Computed values

| Crystal | System | Theory | Remark | Result |
|---|---|---|---|---|
| reaction Mo(Cp)* + H* → Mo* + CpH* on Mo(110) | - | harmonic transition-state theory on r²SCAN+rVV10//rev-vdW-DF2 | the same calculation in rev-vdW-DF2 missed its lab check on barriers; the saddle is only one stage's, and another may be higher; the barrier may be far too high, as the path may not begin at the reactant's lowest pose; DFT didn't follow the whole path | log10 of the forward reaction rate per site in s⁻¹ at unit coverages and 200 °C 1.5; log10 of the forward reaction rate per site in s⁻¹ at unit coverages and 300 °C 3.4; log10 of the forward reaction rate per site in s⁻¹ at unit coverages and 400 °C 4.8; log10 of the reverse rate constant in s⁻¹ at 300 °C, per site at unit coverages 10.6 |
| antipolar Pbca phase of HfO2 with 9.38% Ti substitution on the cation sublattice | 0 GPa, Hf29Ti3O64 quasirandom supercell, single configuration | r²SCAN+rVV10 | not checked against measurements | ΔE vs. Pca2_1 -15.3 meV per formula unit |
| gas-phase dissociation AlH(NEtMe)⁺ → Al(NEtMe) + H⁺ | - | ωB97M-V//ωB97X-D3(BJ) | not checked against measurements | E_diss at 0 K 8.99 eV |
| reaction CCN* → CN* + C* on Si-terminated C54-TiSi2(111) | - | harmonic transition-state theory on rev-vdW-DF2 | this method missed its lab check on barriers; the surface itself rearranges | log10(kf/s⁻¹) at 200 °C 3.4; log10(kf/s⁻¹) at 300 °C 5.2; log10(kf/s⁻¹) at 400 °C 6.5; log10 of the reverse rate constant in s⁻¹ at 300 °C, per site at unit coverages 8.8 |
| gas-phase dissociative electron attachment e⁻ + GeMeI2 → GeI2⁻ + CH3 | - | r²SCAN-D4//ωB97X-D3(BJ) | not checked against measurements | 0 K thermochemical threshold energy -0.56 eV |
| gaseous WF5(NHMe) | name: pentafluoro(methylamido)tungsten | PBE0-D3(BJ)//ωB97X-D3(BJ) | not checked against measurements; the ion is at best metastable | AIE 9.51 eV |
| clean Cu(111) surface | reaction [C2H3O2]* + Ru(dmbd)(CO)3 → [C2H3O2]Ru(dmbd)(CO)2* + CO (Ru(dmbd)(CO)3 = tricarbonyl(2,3-dimethylbutadiene)ruthenium) at a full inhibitor layer of acetic acid (bound by AcOH → C2H3O2* + ½ H2; 6.7 per nm²), 1.48 nm² of surface per supercell | r²SCAN+rVV10 | not checked against measurements | reaction energy to the adsorbed products, relative to the separated reactants 1.11 eV; ΔE_rxn (separated reactants → separated products) 1.25 eV |
| zinc blende GaN co-doped with 25% Mg and 12.5% Ta on the cation sites | 0 GPa, Ga30Mg12Ta6N48 quasirandom supercell, single configuration | HSE06 on r²SCAN+rVV10 geometries | not checked against measurements | valence-band-edge shift from the wurtzite phase, referenced to the anions 0.02 eV; CBM offset from the wurtzite phase with alignment at the anions -0.35 eV |